DFT results

| compound | symmetry | system | theory | remark | result |
|---|---|---|---|---|---|
| Mg$_{2}$PdAl(0001) surface | P6$_{3}$/mmc | 12.9 Å thick film | hybrid DFT (HSE06) | doubtful | density of states within about 0.2 eV of the Fermi level 0.299 states/eV per atom |
| SnGeBi2Se5 | Cm | - | DFT (LDA) | - | theoretical band gap 0.15 eV |
| Sr2LaRh4Sb3 | P-4m2 | neutral Sb vacancy (4-fold site), 30-atom cell, from the pure elements | DFT (r2SCAN) | - | formation energy 3.22 eV |
| Mo$_{4}$Pd$_{7}$Pt | C2 | - | AM05 | doubtful: it includes the strain energy of another functional's geometry | energy of mixing from MoPt2 and MoPd2 in the Immm structure -6.267 meV/atom |
| Ga2Al3BN6 | R3 | - | optB88-vdW | - | theoretical widest gap near the Fermi level 3.446 eV; theoretical gap between filled and empty levels 3.446 eV |
| In$_{2}$Ga$_{4}$Te$_{5}$Se | - | neutral antisite Se on the Te sublattice (Se$_{\mathrm{Te}}$) (site 5 of 5) in a sheet, supercell size: 36 atoms | DFT (r2SCAN) | doubtful | ionization potential 5.36 eV |
| La2Y4LiAg5 | I4/mmm | - | DFT-PBEsol | - | volume 24.2 Å³/atom |
| ScNi$_{5}$Al$_{4}$(110) surface | P4/mmm | 8.2 Å thick film | DFT-PBEsol | - | density of states within about 0.2 eV of the Fermi level 0.545 states/eV per atom |
| karrooite (magnesium dititanate) | - | Ag on the Ti site (Ag$_{\mathrm{Ti}}$), 1 out of 12 | hybrid DFT (HSE06) | - | lattice constant a 3.756 Å; lattice constant b 9.736 Å; lattice constant c 9.978 Å; mean distance from the doped site to its 6 nearest neighbours 2.048 Å; change in volume per atom 1.177 % |
| YScN2 | I41/amd | (001) surface, 13.9 Å film | HISS | doubtful: it includes the strain energy of another functional's geometry | surface energy 1.22 J/m2 |
| RhPt$_{3}$Zn$_{4}$ | P4/mmm | - | SOGGA | - | density of states within about 0.4 eV of the Fermi level 0.248 states/eV per atom |
| Ga$_{3}$Al$_{2}$N$_{2}$P$_{3}$ | Cm | C on the N site (C$_{\mathrm{N}}$) (next to 2 Al and 2 Ga), 1 out of 6 | hybrid DFT (HSE06) | - | theoretical widest gap near the Fermi level 0.694 eV; theoretical gap between filled and empty levels 0.000 eV |
| MgTiPdIn | P4mm | neutral Mg vacancy (V$_{\mathrm{Mg}}$), 32-atom host supercell, chemical potentials taken from the elemental phases | MACE-MPA-0 (machine-learned potential) | - | formation energy 1.38 eV |
| K$_{4}$AgCl$_{5}$ | I4 | - | DFT (r2SCAN) | - | volume 29.0 Å³/atom |
| HfGe$_{3}$Si$_{2}$N$_{8}$ | C2/m | C on the N site (C$_{\mathrm{N}}$) (next to 1 Ge, 1 Hf and 2 Si), 1 out of 16 | DFT (r2SCAN) | - | substitution energy 3.30 eV |
| Sr$_{2}$Sn$_{2}$Se$_{3}$S | Cm | - | hybrid DFT (HSE06) | - | theoretical band gap 0.65 eV |